DFT results

1. the reaction Ni(CH3N(CH3)CH2C(CH3)O)* → Ni* + CH3N(CH3)CH2C(CH3)O* on Al-terminated NiAl(100): rev-vdW-DF2 (remark: this method missed its lab check; an earlier saddle may be higher) activation barrier from the adsorbed reactant 0.51 eV
2. pristine wurtzite ZnO(10-10), Cl atom (bonded to Mo, and to Zn of the surface) of intact adsorbed MoO2Cl2, coverage 0.75 per nm²: r²SCAN ΔSCF on r²SCAN+rVV10 geometries (remark: not checked against measurements; partly dissociated, with a bond stretched by over 18%; at best metastable, as a reacted form is lower) core-level Cl 2p3/2 binding-energy shift (relative to Cl bonded to Mo in gaseous MoO2Cl2) -2.53 eV, initial-state part of the Cl 2p3/2 shift (relative to Cl bonded to Mo in gaseous MoO2Cl2) -1.20 eV, final-state (screening) part of the Cl 2p3/2 shift (relative to Cl bonded to Mo in gaseous MoO2Cl2) -1.33 eV
3. amorphous In-Ga-Zn oxide (In:Ga:Zn = 3:1:2), In atom (bonded to 5 O; to 6 O without the defect; 2.48 Å from the defect) at an O vacancy (charge +2; the missing O was bonded to 1 In, 2 Ga and 1 Zn; nearest metals Zn at 2.2 Å, Ga at 2.3 Å, Ga at 2.4 Å, In at 2.5 Å and Zn at 3.4 Å): HSE06 on r²SCAN geometries (remark: such values missed their lab check, which had only other elements; a learned potential made the glass) quadrupole coupling C_Q of ¹¹⁵In 184 MHz
4. m-ZrO2 (001) slab in vacuum (P21/c, 6 cation layers), 2×1 cell, bare, doped with 2 N for O and 1 O vacancy per 54 Å² cell, dopants in the second cation layer: one-shot HSE06 on r²SCAN+rVV10 orbitals and geometries (remark: the same calculation in r2SCAN+rVV10 missed its lab check; includes a move of the O vacancy to the surface; the doped film is only metastable with the dopants in the middle) segregation energy from the film's middle (negative if favorable) -0.263 eV per N
5. amorphous indium-zinc oxide (2:1 In:Zn), In atom (neighbours O at 2.12, 2.13, 2.14 and 2.14 Å; H at 1.87 Å; nearest metal In at 3.13 Å; 1.87 Å from the defect) at interstitial H (charge -1; as H on metal; nearest metals In at 1.9 Å, In at 2.0 Å, Zn at 2.5 Å, Zn at 2.8 Å and In at 3.0 Å): LAK ΔSCF on r²SCAN geometries (remark: not checked against measurements; a learned potential made the glass; usually not the lowest form at this charge; without the cell's charged background, about 0.2 eV higher per unit of positive charge) core-level In 3d binding-energy shift (relative to its element's mean in the defect-free film) -0.08 eV
6. layered hexagonal (held flat) ZnO with Li on 25% of the cation sites and Ga on 25% of the cation sites, stress-free, one quasi-random Zn24Li12Ga12O48 cell: r²SCAN+rVV10 (remark: not checked against measurements) lattice constant a 3.395 Å, lattice constant c 4.311 Å
7. Si(111) capped by a monolayer of Cl, one on each topmost Si, etch step Cl(g) → Cl (on the site's own Si), with the surface's Si-Si and Si-Si (the named bond) parted, and Si-Cl formed (the first reaction of Cl• near the Si-Si back bond of (*Si)2SiCl2; once the site has reacted with 1 Cl2), 1.15 nm² cell: transition-state theory on RPBE//r²SCAN+rVV10 (remark: r2SCAN+rVV10 missed its lab check on barriers; an adsorbed atom starts beneath the surface; another bond may react more easily; includes the strain of a crowded layer; semilocal DFT tends to lower or remove radicals' barriers) log10 of the rate constant of crossing the barrier in s⁻¹ (from the adsorbed state, 25 °C) 2.8, log10 of the rate constant of crossing the barrier in s⁻¹ (from the adsorbed state, 250 °C) 6.8
8. system of one C atom and a single unsupported 1H-MoS2 sheet without defects: r²SCAN+rVV10 (remark: barely checked against measurements; a lower state that displaces an atom of the sheet isn't counted) binding energy (at its deepest site, against the free atom, positive if bound) 2.72 eV
9. reaction of the F⁻ anion with the silicon nitride model compound Si(NH2)3-NH2 to break the Si–N bond under aqueous conditions, 6 further explicit waters, etchant at 1 mol/L, associative path: ωB97M-V/SMD//B3LYP-D4 (remark: this method missed its lab check; the change with temperature is unreliable; ωB97M-V's Si-N barriers are far below those from measured etch rates) Gibbs energy barrier at 80 °C (largest rise from the reactants or any minimum reached first) 55.1 kJ/mol, log10 of the Eyring rate per bond in s⁻¹ (80 °C, 1 mol/L of etchant) 4.7
10. surface reaction SiHCl3* → SiHCl2* + Cl* on silicon-terminated tetragonal MoSi2(112) precovered with 4.0 PF3/nm², 1.24 nm² cell: harmonic transition-state theory on r²SCAN+rVV10//rev-vdW-DF2 (remark: the same calculation in rev-vdW-DF2 missed its lab check on clean surfaces' barriers; an adsorbed state may be short-lived; the layer has a lower arrangement that the search missed; the search may have missed a lower arrangement of the layer; only an estimate, as no saddle converged) log10 of the forward rate constant in s⁻¹ (200 °C) 4.0, log10 of the forward rate constant in s⁻¹ (300 °C) 5.3, log10 of the forward rate constant in s⁻¹ (400 °C) 6.2
11. TiSi2 [Fddd, orthorhombic], Cr interstitial migration, axes a < b < c: optB86b-vdW on r²SCAN geometries (remark: not checked against measurements; a lower path may be missing) migration barrier (along [1-10]) 0.55 eV, migration barrier (in all three dimensions) 0.64 eV, solution energy at the highest saddle (against bulk Cr) 3.21 eV
12. amorphous gallium-zinc oxide (5:1 Ga:Zn), O atom (bonded to 2 Ga and 1 Zn; 1.94 Å from the defect) at interstitial H (charge -1; as a hydroxyl; nearest metals Ga at 2.5 Å, Zn at 2.5 Å, Ga at 2.6 Å, Ga at 2.7 Å and Ga at 2.9 Å): DFT-r2SCAN (remark: such values missed their lab check; a learned potential made the glass; metals trap two of the electrons) quadrupole coupling C_Q of ¹⁷O 5.02 MHz, field-gradient asymmetry η 0.51
13. Zn2SiO4 glass, reaction Zn-O + HF → Zn-F + H-O of one molecule with one Zn-O bond, at one 2.05 Å bond picked as typical, with the attacked Zn bonded to 4 O, and the leaving O to 1 Si and 2 Zn at angles of 104° and 116° to the bond: r²SCAN+rVV10 (remark: this method missed its lab check on reaction energies; a learned potential made the glass; other bonds change too; the search is unsure in glasses with a metal) free energy of reaction (each gas at 1 bar, 25 °C) 1.16 eV, free energy of reaction (each gas at 1 bar, 400 °C) 1.75 eV, free energy of reaction (each gas at 1 bar, 900 °C) 2.53 eV
14. unsaturated Si bond on an Si atom bonded to one Ge, one O and one Si near the interface of HfO2/SiO2 on Si0.5Ge0.5(001) with the in-plane lattice constant of Si, 0.4 Å into the Si0.5Ge0.5 from interface 4, the lower (001) face of Si0.5Ge0.5 against SiO2, total charge 0, reaction: Si-H + H′2 → Si-H′ + HH′: HSE06 + transition-state theory with a kT/h prefactor (remark: one path at one site in one model; this method missed its lab check) log10 of the zero-point-corrected forward rate per second (at 125 °C) -16.0, log10 of the zero-point-corrected forward rate per second (at 400 °C) -3.9
15. Ce-alloyed polar Pca2₁ HfO2 with Ce on 12.5% of cation sites, (001) film at -2% biaxial strain, one quasi-random Hf28Ce4O64 cell, single domain, axis 1 the long one and 3 along the polarization as counted from fluorite: DFT (LDA) (remark: not checked against measurements) elastic constant C44 92 GPa, elastic constant C55 97 GPa, elastic constant C66 140 GPa
16. adsorbed antimony cluster of 2 atoms on clean InP(110), lowest form found, unreacted with the surface: HSE06+D3(BJ)//r²SCAN+rVV10 (remark: the same calculation in r2SCAN+rVV10 missed its lab check) binding energy per atom against isolated adatoms (positive if bound) 0.38 eV, energy to detach one atom as an isolated adatom 0.76 eV, binding energy per atom against free atoms (positive if bound) 2.53 eV